DFT results

Task: estimate the rev-vdW-DF2 result for the decomposition of adsorbed Ir(cyclo[C(CH2)CHCHCHCH])(1,3-cyclohexadiene) to adsorbed Ir(1,3-cyclohexadiene) and adsorbed cyclo[C(CH2)CHCHCHCH] on the (100) surface of iridium (chd: 1,3-cyclohexadiene) (remark: this method puts whole depositions too far uphill; an adsorbate's ring lies on the surface, and has nearly left its metal).
Answer: reaction energy (each species adsorbed separately) -0.19 eV

Task: estimate the DD-r²SCAN result for Al on Si's site next to C on Si's site in β-Si3N4 (P63/m) (net spin 1 μB at charge 0 and 0 μB at charge -1, in a metastable form at charge -1) (remark: such values missed their lab check).
Answer: emission width at 0 K (electron capture at charge 0) 0.68 eV and emission width at 0 K (hole capture at charge -1) 0.63 eV

Task: estimate the PBE0-D3(BJ)//ωB97X-D3(BJ) result for the gas-phase dissociative electron attachment e⁻ + MoF5(hmds) → MoF4(hmds)⁻ + F (hmds: bis(trimethylsilyl)amido) (remark: not checked against measurements).
Answer: thermochemical threshold energy at 0 K 0.62 eV

Q: What does r²SCAN+rVV10 with HSE06 band edges + a hydrogenic model with r²SCAN's band mass give for the P_Pb defect in galena (PbS) (No. 225) (optimal growth conditions for doping, P at 0 eV and Pb at -0.63 eV on a chemical-potential scale where the pure elements are 0) (remark: not checked against measurements)?
A: The formation energy with Fermi level at valence band top (charge 0) is 1.68 eV.